CuSnF6 (space group #2) by r2SCAN -> magnetic moment per atom 0.12 μB/atom
Cr7Ge (space group Pm-3), -0.5% biaxial strain in the (001) plane by PBEsol -> lowest optical-branch frequency at the BZ center (negative for an imaginary mode) 162.2 cm-1
PdAu2In (space group #216) by HSE06 (remark: without LO-TO splitting) -> top zone-centre optical mode 142 cm-1
RbMg3ZnPAs2 (space group #25) by HSE06 -> average volume per atom 24.7 Å³/atom